Simulation summary

Formula  Space group  Method  Result
Ni6RhZn  No. 123  r²SCAN  distance between nearest nickel atoms 2.50 angstrom; Ni–Zn nearest-neighbor distance 2.50 angstrom; Ni–Rh nearest-neighbor distance 2.52 angstrom
In4Bi  No. 64  r2SCAN+rVV10  distance between nearest indium atoms 3.03 angstrom; In–Bi nearest-neighbor distance 3.20 angstrom
PuCuIn5  No. 123  r²SCAN  Cu–In nearest-neighbor distance 2.77 angstrom; distance between nearest indium atoms 2.96 angstrom; Pu–In nearest-neighbor distance 3.23 angstrom
NbVB  No. 139  r²SCAN  distance between nearest vanadium atoms 2.35 angstrom; V–B nearest-neighbor distance 2.37 angstrom; Nb–B nearest-neighbor distance 2.44 angstrom
BaPdZn3  No. 63  r²SCAN  Pd–Zn nearest-neighbor distance 2.56 angstrom; distance between nearest zinc atoms 2.66 angstrom; Ba–Zn nearest-neighbor distance 3.22 angstrom
Ra2CuCl6  No. 14  r2SCAN+rVV10  Cu–Cl nearest-neighbor distance 2.29 angstrom; Ra–Cl nearest-neighbor distance 3.18 angstrom
FrRb2Au3  No. 123  r²SCAN  Rb–Au nearest-neighbor distance 3.55 angstrom; Fr–Au nearest-neighbor distance 3.74 angstrom
BaMgIrZn2  P4/mmm  r²SCAN  Ir–Zn nearest-neighbor distance 2.47 angstrom; Mg–Ir nearest-neighbor distance 2.48 angstrom; Ba–Mg nearest-neighbor distance 3.49 angstrom
bismuth indate  No. 54  r²SCAN  In–O nearest-neighbor distance 2.06 angstrom; Bi–O nearest-neighbor distance 2.21 angstrom
BiCoTeO6  No. 163  r2SCAN+U  Co–O nearest-neighbor distance 1.91 angstrom; Te–O nearest-neighbor distance 1.93 angstrom; Bi–O nearest-neighbor distance 2.37 angstrom
Np2Be4AlSi3  P-4m2  r²SCAN  Be–Si nearest-neighbor distance 2.23 angstrom; Be–Al nearest-neighbor distance 2.36 angstrom; Np–Si nearest-neighbor distance 2.98 angstrom
HfCoZn  Cmcm  r²SCAN  Co–Zn nearest-neighbor distance 2.51 angstrom; Hf–Co nearest-neighbor distance 2.64 angstrom
Pd2Te  No. 62  r²SCAN  Pd–Te nearest-neighbor distance 2.63 angstrom
C15H15NO8  No. 2  r2SCAN+rVV10  H–O nearest-neighbor distance 0.98 angstrom; C–H nearest-neighbor distance 1.08 angstrom; C–O nearest-neighbor distance 1.21 angstrom; O–N nearest-neighbor distance 1.23 angstrom; distance between nearest carbon atoms 1.34 angstrom
iron monoaluminide  No. 74  r²SCAN  distance between nearest iron atoms 2.39 angstrom; Fe–Al nearest-neighbor distance 2.54 angstrom
Na2UPuBr8  No. 10  r2SCAN+U  Pu–Br nearest-neighbor distance 2.83 angstrom; U–Br nearest-neighbor distance 2.88 angstrom; Na–Br nearest-neighbor distance 2.94 angstrom
CaPtIn3  Pnma  r²SCAN  Pt–In nearest-neighbor distance 2.68 angstrom; Ca–Pt nearest-neighbor distance 3.20 angstrom
Mg2Rh5ZnP2  No. 127  r²SCAN  Rh–P nearest-neighbor distance 2.28 angstrom; Mg–P nearest-neighbor distance 2.62 angstrom; Rh–Zn nearest-neighbor distance 2.64 angstrom
Ba2CrO4  P21/c  r2SCAN+U  Cr–O nearest-neighbor distance 1.75 angstrom; Ba–O nearest-neighbor distance 2.58 angstrom
CaMg3Pd  No. 65  r²SCAN  Mg–Pd nearest-neighbor distance 2.69 angstrom; Ca–Pd nearest-neighbor distance 3.09 angstrom
Na3Fe(SO4)3  No. 148  r2SCAN+U  S–O nearest-neighbor distance 1.45 angstrom; Fe–O nearest-neighbor distance 1.99 angstrom; Na–O nearest-neighbor distance 2.28 angstrom
(N2H5)2(C2N8)  No. 2  r2SCAN+rVV10  H–N nearest-neighbor distance 1.03 angstrom; distance between nearest nitrogen atoms 1.31 angstrom; C–N nearest-neighbor distance 1.34 angstrom
Ti12ZnSn3  Pmmm  r²SCAN  distance between nearest titanium atoms 2.45 angstrom; Ti–Zn nearest-neighbor distance 2.84 angstrom; Ti–Sn nearest-neighbor distance 2.89 angstrom
Ag3AuF6  No. 14  r²SCAN  Au–F nearest-neighbor distance 1.96 angstrom; Ag–F nearest-neighbor distance 2.16 angstrom
CaCoZnGa2  No. 123  r²SCAN  Co–Ga nearest-neighbor distance 2.26 angstrom; Co–Zn nearest-neighbor distance 2.31 angstrom; Ca–Zn nearest-neighbor distance 3.19 angstrom
NbRu6Al5  No. 65  r²SCAN  Ru–Al nearest-neighbor distance 2.57 angstrom; Nb–Ru nearest-neighbor distance 2.64 angstrom
KNa3Ag2As2  Pm  r²SCAN  Ag–As nearest-neighbor distance 2.54 angstrom; Na–As nearest-neighbor distance 3.01 angstrom; distance between nearest sodium atoms 3.18 angstrom; K–As nearest-neighbor distance 3.21 angstrom
Ba3Zn2Ga2  No. 12  r²SCAN  distance between nearest gallium atoms 2.50 angstrom; Zn–Ga nearest-neighbor distance 2.55 angstrom; Ba–Zn nearest-neighbor distance 3.37 angstrom
Zr6RhSn  No. 200  r²SCAN  distance between nearest zirconium atoms 2.67 angstrom; Zr–Rh nearest-neighbor distance 3.07 angstrom; Zr–Sn nearest-neighbor distance 3.11 angstrom
Sr2Mg4Zn3Ga  No. 115  r²SCAN  Mg–Zn nearest-neighbor distance 2.70 angstrom; Mg–Ga nearest-neighbor distance 2.72 angstrom; Sr–Mg nearest-neighbor distance 3.54 angstrom
Zr6IrSe2  No. 189  r²SCAN  Zr–Ir nearest-neighbor distance 2.65 angstrom; Zr–Se nearest-neighbor distance 2.86 angstrom
Ag9ZnIn2  P4/mmm  r²SCAN  distance between nearest silver atoms 2.83 angstrom; Ag–Zn nearest-neighbor distance 2.83 angstrom; Ag–In nearest-neighbor distance 2.95 angstrom